DFT results

| formula | symmetry | case | theory | remark | result | measured |
|---|---|---|---|---|---|---|
| wolframite-type MnMoO4 | - | - | HSE | not the ground state | max. atomic spin moment m_s 4.509 Bohr magnetons; median energy of optical transitions 5.617 eV | - |
| cubic BaVO3 | - | +3% [111] uniaxial strain | LAK | doubtful | max. atomic spin moment m_s 1.074 Bohr magnetons | - |
| nickel titanium oxide (NiTiO3) | #155 | biaxial ε_∥ = -4.5%, (0001) plane | mBEEF | not the ground state | max. atomic spin moment m_s 1.610 Bohr magnetons | unstrained NiTiO3 (R-3): ordered moment 2.3 μB (for Ni, neutron diffraction) |
| VOCl2 | #12 | - | r²SCAN+rVV10 | - | max. atomic spin moment m_s 1.077 Bohr magnetons | - |
| cerium lutetium potassium fluoride (CeLuK2F8) | #123 | - | BEEF-vdW | - | max. atomic spin moment m_s 0.978 Bohr magnetons | - |
| hafnium titanium tantalum oxide (Hf2TiTaO8) | #12 | - | HSE | - | max. atomic spin moment m_s 0.878 Bohr magnetons | - |
| RbPrSe2 | R-3m | - | PBEsol+U+SOC | - | max. atomic spin moment m_s 1.855 Bohr magnetons; maximum magnitude of the site-projected orbital moment 2.275 Bohr magnetons | - |
| calcium nickel oxide (Ca3Ni2O6) | #167 | - | HSE | - | max. atomic spin moment m_s 1.694 Bohr magnetons | - |